Calculated properties

| Compound | Symmetry | Functional | Remark | Density of states N(E) averaged over approximately EF ± 0.2 eV [states/eV per atom] |
|---|---|---|---|---|
| Ga2 O2 Sn5 Zr1 | Amm2 | TM | doubtful | 0.341 |